Simulation summary

Sr2PbO4-type Cd2SnO4 by r2SCAN's bands fitted to HSE06's (with spin-orbit coupling) -> bandgap of the input band structure (HSE06 with SOC) 2.05 eV